Computed values

Calculations on molybdenum incorporated on the niobium sublattice in potassium lithium niobium oxide (KLi4NbO5) (P-1) (site fraction 1/4) with r²SCAN+rVV10 yield a total magnetic moment per cell of 1 μB and a maximum local spin moment of 0.433 μB. With PBE, we obtain for titanium incorporated on the iron sublattice (site 1 of 2) in bismuth iron aluminum oxide (BiFe2AlO6) (R3) (site fraction 1/8) (remark: doubtful: the moment doesn't fit the electron count, so bands are partly filled on this k-mesh) a total magnetic moment per cell of 5.001 μB and a maximum local spin moment of 3.742 μB. With PBE, we obtain for oxygen incorporated on the nitrogen sublattice (next to 1 Al, 2 Ga and 1 Sc) in scandium gallium aluminum nitride (ScGaAl2N4) (Pm) (+1.6% biaxial strain in the (001) plane ({10-10} of the parent hexagonal lattice), 25% O doping) (remark: doubtful: the moment doesn't fit the electron count, so bands are partly filled on this k-mesh) a total magnetic moment per cell of 0.653 μB and a maximum local spin moment of 0.122 μB. With AM05, we obtain for a neutral gallium-site vacancy in copper aluminum gallium sulfide (Cu2AlGaS4) (P-3m1) (32-atom host supercell) (remark: doubtful) a total magnetic moment per cell of 0.007 μB and a maximum local spin moment of 0.001 μB. Calculations on niobium incorporated on the titanium sublattice (site 3 of 3) in TiSiC2 (P3m1) (site fraction 1/9) with LDA (remark: doubtful: the moment doesn't fit the electron count, so bands are partly filled on this k-mesh) yield a total magnetic moment per cell of 0.533 μB and a maximum local spin moment of 0.069 μB. With LDA, we obtain for a neutral aluminum-site vacancy (site 1 of 3) in indium gallium aluminum nitride (InGa2Al3N6) (Cm) (36-atom host supercell) a total magnetic moment per cell of 3 μB and a maximum local spin moment of 0.709 μB. Calculations on nitrogen incorporated on the oxygen sublattice (site 2 of 4) in monoclinic AlNbO4 (site fraction 1/32) with r2SCAN (remark: doubtful: the cell isn't fully relaxed) yield a total magnetic moment per cell of 1 μB and a maximum local spin moment of 0.586 μB. Calculations on a neutral tin-site vacancy in cadmium tin oxide (Cd2SnO4) (Fd-3m) (28-atom host supercell) with LDA yield a total magnetic moment per cell of 4.002 μB and a maximum local spin moment of 0.595 μB. Calculations on carbon incorporated on the nitrogen sublattice (next to 3 Si) in Ge3Si3N8 (P-6) (site fraction 1/16) with LDA (remark: doubtful) yield a total magnetic moment per cell of 0.995 μB. Calculations on a neutral phosphorus-site vacancy (site 2 of 5) in Al6P5As (P3m1) (48-atom host supercell) with PBE0 (remark: doubtful) yield a total magnetic moment per cell of 0.500 μB and a maximum local spin moment of 0.037 μB. Calculations on neutral boron on the iron site in calcite-type FeBO3 (40-atom host supercell) with PBEsol yield a total magnetic moment per cell of 5.001 μB and a maximum local spin moment of 3.843 μB. Calculations on a neutral nitrogen-site vacancy (site 1 of 8) in GeSi2N4 (Pm) (28-atom host supercell) with PBEsol+D3 (remark: doubtful) yield a total magnetic moment per cell of 0.459 μB and a maximum local spin moment of 0.117 μB.